SrTiO3(100) deposited on RbLaO2(10-14)
functional: r2SCAN+rVV10 with HSE06 band edges
band offset VBM(SrTiO3) − VBM(RbLaO2): 0.294 eV
band offset CBM(SrTiO3) − CBM(RbLaO2): -1.12 eV

CeO2(110) with a VRh3(110) overlayer
functional: r2SCAN+rVV10
remark: this method failed a lab check: work of separation
ideal work of separation: 3.05 J m-2

NbRh3(100) with a Ba3SnO(100) overlayer, coincidence cell 2
functional: r2SCAN+rVV10
ideal work of separation: 2.57 J m-2
shortest distance across the interface: 2.79 Å
contact potential difference: -1.65 eV

NaI(110) deposited on Ag3PS4(100)
functional: r2SCAN+rVV10 with HSE06 band edges
band offset VBM(NaI) − VBM(Ag3PS4): -0.857 eV
band offset CBM(NaI) − CBM(Ag3PS4): 1.32 eV

bilayer with PtSeS on top of ZrS2
functional: r2SCAN+rVV10 with HSE06 band edges
remark: this method failed a lab check: barrier for holes
band offset VBM(ZrS2) − VBM(PtSeS): -0.248 eV

Immm CsS(011) on Pnma YScO3(001)
functional: r2SCAN+rVV10 with HSE06 band edges
band offset VBM(CsS) − VBM(YScO3): 1.01 eV
band offset CBM(CsS) − CBM(YScO3): -2.59 eV

NaBr(100) deposited on Mg3NF3(100), coincidence cell 2
functional: r2SCAN+rVV10 with HSE06 band edges
band offset VBM(NaBr) − VBM(Mg3NF3): -1.17 eV
band offset CBM(NaBr) − CBM(Mg3NF3): -1.32 eV

cubic ZrO2(111) with a ZnO(0001)A overlayer, coincidence cell 2
functional: r2SCAN+rVV10
ideal work of separation: 1.73 J m-2
shortest distance across the interface: 1.92 Å